Simulation summary

Q: What does HSE06 give for La$_{2}$Te$_{4}$O$_{11}$ (#15)?
A: The calculated band gap is 4.70 eV.

Task: estimate the r²SCAN+U result for the (11$\bar{2}$0) SrBiFeTiO$_{6}$ surface (#146) (remark: with the H2O split).
Answer: energy change upon H$_{2}$O adsorption on a metal or metalloid ion -2.33 eV

Q: What does r2SCAN give for Zr$_{23}$RuN$_{12}$ (#25)?
A: The calculated density is 6.86 g/cc, the decomposition energy ΔE$_{d}$ (compound minus competing phases) is 91 meV per atom, the cohesive energy is 6.72 eV per atom and the electronic density of states at the Fermi level N(E$_{F}$) is 0.39 per eV per atom.

Q: What does r2SCAN give for the (1 1 0) LiAlTiO$_{4}$ surface (#74)?
A: The surface formation energy is 1.15 J/m2.

Task: estimate the r2SCAN result for the (2 0 $\bar{1}$) Sc$_{5}$Ge$_{2}$ surface (#15) (remark: on (20−1), with the saddle 0.61 eV below the gas).
Answer: NH$_{3}$ dissociation barrier starting from the gas-phase molecule at the r2SCAN level 0.00 eV

Task: estimate the G0W0 from r²SCAN result for C$_{6}$O$_{10}$N$_{10}$F$_{2}$ (#14).
Answer: minimum vertical band gap from one-shot GW with spin-orbit coupling 5.48 eV and calculated direct QP gap minus fundamental QP gap (G_0W_0, SOC included) 0.00 eV

Q: What does r²SCAN+rVV10 give for the (1 1 0) cubic AlP surface?
A: The electron affinity (semilocal DFT) is 4.09 eV and the semi-local DFT ionization potential (IP) is 5.95 eV.

Q: What does HSE06 give for CuTiF6 (P-1)?
A: The calculated band gap is 4.50 eV.